According to DFT (r2SCAN), AcNiC$_2$ (actinium nickel carbide) (P4$_1$) has a formation energy of -0.20 eV/atom.

According to r²SCAN+rVV10, Ca$_2$PbSnTe$_4$ (calcium lead tin telluride) (R$\bar{3}$m) has a formation energy of -1.12 eV/atom.

According to DFT (r2SCAN), CaReO$_4$ (calcium rhenium oxide) (I4$_1$/amd) has a formation energy of -2.27 eV/atom.

According to DFT (PBEsol), Pt$_2$GeSi (P2$_1$/m) has a formation energy of -0.62 eV/atom.

According to DFT (r2SCAN), the Zr-Rh-Pt compound Zr$_2$RhPt$_7$ (Cmmm) has a formation energy of -0.87 eV/atom.

At the r²SCAN+rVV10 level, CsSc2AsSe2 (P63/mmc) shows a formation energy of -1.77 eV/atom.

According to DFT (r2SCAN), YCo3O6 (C2/m) has a formation energy of -1.96 eV/atom.

At the DFT (r2SCAN) level, Mn$_4$Co$_5$Sb$_4$ (manganese cobalt antimonide) (I4/m) shows a formation energy of 0.02 eV/atom.

At the r²SCAN+rVV10 level, YNb$_4$Se$_8$ (yttrium niobium selenide) (P6$_3$/mmc) shows a formation energy of -1.27 eV/atom.

According to DFT (r2SCAN), NbRhSi (Pnma) has a formation energy of -0.93 eV/atom.

According to r²SCAN+rVV10, Cu$_4$NiPt$_4$IrTe$_{11}$I$_4$ (C2/m) has a formation energy of -0.24 eV/atom.

According to r²SCAN+rVV10, rocksalt tin monosulfide (Fm$\bar{3}$m) has a formation energy of -0.44 eV/atom. As measured, SnS (Pnma) has a formation enthalpy of -100 kJ/mol (298 K).

At the r²SCAN+rVV10 level, W$_{10}$Mo$_5$Tc$_3$SnBi (Amm2) (no spin) shows a formation energy of 0.03 eV/atom.

At the DFT (r2SCAN) level, Mg$_3$PN (Pnma) shows a formation energy of -0.89 eV/atom.

At the r²SCAN+U level, Mn$_8$VSi$_{15}$O$_{40}$ (P$\bar{1}$) shows a formation energy of -2.77 eV/atom.

At the r²SCAN+rVV10 level, AgGaCl4 (P21/c) shows a formation energy of -1.17 eV/atom.